Simulation summary

- rhombohedral Cr₂SbAsO₆ (R3), transition: Curie: PBE force theorem, Monte Carlo Curie temperature by the force theorem 241 K
- monoclinic PbZn₃Ga₂O₈ (C2/m): DFT-r2SCAN shear modulus 69 GPa, Young's modulus 183 GPa
- orthorhombic LiCr₂O₄ (Imma): DFT-r2SCAN volume 9.6 Å³ per atom
- NbCo2Pt (I4/mmm), double counting: fixed, kelvin: 600: PBEsol+DMFT at 600 K with a fixed double counting magnetic ions' share of the states at the poorer edge of the gap by DMFT, taken as 0 if there is no gap or a wide band sets it 0.0 %